1. V_O+S near the SiO2/Si0.75Ge0.25(001) interface, with the Si0.75Ge0.25 strained to Si, at a depth of 0.3 Å in the Si0.75Ge0.25 from interface 1: r²SCAN (remark: one site in one model; not checked against measurements) passivation reaction energy (negative if exothermic) exchanging atoms with orthorhombic S8 (Fermi level at mid-gap of Si0.75Ge0.25) -1.94 eV, passivation reaction energy (negative if exothermic) from H2S, releasing H2 (Fermi level at mid-gap of Si0.75Ge0.25) -1.66 eV
2. C dangling bond (backed by three C, a C on a Si site of the top layer) with added S near the interface of SiO2 on the polar faces of 4H-SiC (model 4), at a depth of 1.1 Å in 4H-SiC, measured from interface 1 between its Si face (0001) and SiO2: r²SCAN (remark: one site in one model; the site was built around H, so may be tight; a lower structure may be missing; its depth differs with its charge; not checked against measurements) passivation reaction energy (negative if exothermic) exchanging atoms with orthorhombic S8 (Fermi level at mid-gap of 4H-SiC) 0.78 eV, passivation reaction energy (negative if exothermic) from H2S, releasing H2 (Fermi level at mid-gap of 4H-SiC) 1.06 eV